Simulation summary

1. oxidative addition Mo(CH2CHCHCH2)2(g) + SiH4(g) → MoH(CH2CHCHCH2)2(SiH3)(g): ωB97X-D3(BJ) (remark: the bond is only partly broken in the product) entropy of reaction at 298 K and 1 bar -174.5 J/(mol K), change in zero-point energy on reaction 16.3 kJ mol⁻¹